First-principles data

Au$_4$Pt$_{18}$Sr$_3$ (space group R$\bar{3}$m, #166); r2SCAN meta-GGA; density: 16.38 g/cm³; cohesive energy: 5.25 eV/atom; states at Fermi level: 0.619 per eV per atom
FeMn$_3$ (space group P6$_3$/mmc, #194), nonmagnetic calculation; DFT (PBE); density: 8.68 g/cm³; cohesive energy: 4.11 eV/atom; states at Fermi level: 1.27 per eV per atom
GeMn$_2$SiY (space group I4mm, #107); r2SCAN meta-GGA; density: 5.72 g/cm³; energy above competing phases: 3 meV/atom; cohesive energy: 4.43 eV/atom; states at Fermi level: 0.69 per eV per atom
CsHgI (space group P63/mmc); DFT (PBE); density: 5.03 g/cm³; energy above competing phases: 45 meV/atom; cohesive energy: 1.74 eV/atom